Simulation summary

With r2SCAN, we obtain for V_Cu⁰ in CaCu6O8 [Fm-3m] (30-atom host supercell, chemical potentials taken from the elemental phases) (remark: doubtful) a formation energy E_f of 2.81 eV.
Calculations on MoIr [Pmma] with r2SCAN yield an atomic volume of 14.8 Å^3/atom.
Calculations on the (11-20) TiCoAl2 surface [R-3m] (8.3 Å thick film) with r2SCAN yield a total magnetic moment per atom of 0.52 μ_B/atom.
With BEEF-vdW, we obtain for V_Si⁰ (next to 2 Ge and 2 Sn) in Sn2SiGe3 [P1] (24-atom host supercell, chemical potentials taken from the elemental phases) (remark: doubtful: it includes the strain energy of another functional's geometry) a formation energy E_f of 0.77 eV.
Calculations on the (001) surface of AuHgS [C2/m] (6.5 Å film) with EV93 yield a work function of 4.24 eV.
With r2SCAN+SOC, we obtain for P_Bi in LaYBi2 [R-3m] (substituted fraction x = 1/14) an electronic density of states near the Fermi level (within about 0.4 eV) of 0.185 states/eV per atom.
Calculations on V_Pb⁰ (site 2 of 3) in Pb6S5Te [P-3m1] (simulation box of 36 atoms) with HSE06 (remark: doubtful: a hybrid seldom loses a moment, so this one has probably kept a false state from its start) yield a computed widest band gap in the vicinity of the Fermi level of 1.096 eV, a net μ_spin per cell of 0.000 μ_B and a maximum local spin moment of 0.000 μ_B.
With AM05, we obtain for Sc6As2SeS3 [C2] (remark: doubtful: it includes the strain energy of another functional's geometry) a formation energy from the elements of -1.69 eV atom⁻¹.
Calculations on Sc2H2ClBr3 [P3m1] with HSE06+D3 yield a computed widest band gap in the vicinity of the Fermi level of 3.783 eV and a computed E_LUMO − E_HOMO of 3.783 eV.
Calculations on V_Fe⁰ in Fe4Pt5 [I4/mmm] (Pt-rich limit, 27-atom supercell) with MACE-MPA-0 (machine-learned potential) yield a formation energy E_f of 1.19 eV.
Calculations on a neutral Sn vacancy (site 2 of 2) in Pt12GaSn3 [P4/mmm] (32-atom cell, from the pure elements) with PET-OMat-S (machine-learned potential) yield a formation energy E_f of 2.41 eV.
Calculations on LuGaB2O5N [P1] (two solute atoms near each other) with r2SCAN yield a net μ_spin per cell of 2 μ_B, a maximum local spin moment of 0.570 μ_B and an energy change ΔE on forming the pair from isolated defects of -0.194 eV.
Calculations on H_i⁰ in Pd3Al [P4/mbm] (simulation box of 32 atoms) with r2SCAN yield an electronic density of states near the Fermi level (within about 0.4 eV) of 0.464 states/eV per atom.
Calculations on Sb substituting for Ti in Ag3TiF7 [R3m] (1 in 4) with r2SCAN yield a cell length a of 7.238 Å, a unit cell dimension c of 9.807 Å, an average of the 7 shortest interatomic distances from the doping site of 2.035 Å and a per-atom volume change ΔV/V_0 of 2.020 %.
With LDA+U, we obtain for Sb_Pt in a sheet of MnPt3O8 (substituted fraction x = 1/9) a net μ_spin per cell of 10 μ_B and a maximum local spin moment of 3.542 μ_B.
Calculations on RuTlF6 [R-3m] with optPBE-vdW yield a harmonic mean of the directional hole effective masses of 2.403 m₀ and a maximum local spin moment of 2.063 μ_B.